First-principles data

r2SCAN+U predicts that MnNbBO5 (C2/c) has a volume of 11 Å³ per atom.